DFT results

At the r2SCAN level, tetragonal Ba1 Ga2 Mg6(001) surface [#123] shows a molecular H$_{2}$ adsorption energy (DFT, r2SCAN) of -0.07 eV.
At the HSE06, as a correction to r2SCAN+rVV10 level, orthorhombic Cs1 Dy1 Hg1 Te3(010) surface [#63] (remark: 4f levels left out) shows an ionization energy (HSE06) of 3.01 eV and a HSE06 electron affinity of 1.32 eV.
At the r2SCAN level, orthorhombic Nb1 Si1 [#63] shows an average energy of a set of vacancies of 1.07 eV.
At the r2SCAN+rVV10 level, triclinic Al2 S5 Te1 [#1] shows a minimum interband spacing to the next-higher band over near-edge electron states of 0.39 eV, a m*$_{e}$ along the lightest axis of 0.37 m0, a maximum directional electron effective mass of 4.42 m0, an energy separation between the CBM and the opposite-spin conduction band edge of 0.00 eV, an interband spacing to the next-higher band at the electron band edge of 0.48 eV and a closest approach in energy of the top valence band to the next lower band around the VBM of 0.19 eV.
At the r2SCAN+U level, Mn16Si15O45(CO3) [P1] shows a ρ$_{calc}$ of 3.76 g/cc and an energy above the convex hull of competing phases of 23 meV/atom.
At the r2SCAN+rVV10 level, hexagonal La3 Pd2 Tl3(10$\bar{1}$0) surface [#189] shows a WF of 3.54 eV.
According to r2SCAN+rVV10, orthorhombic Ge1 Se2 Sn1 [#26] has a computed direct band gap of 1.24 eV.
At the r2SCAN level, α-Co$_{2}$SiO$_{4}$ (remark: the magnetic order is undecided) shows a magnetic moment of 0.00 Bohr magnetons per atom.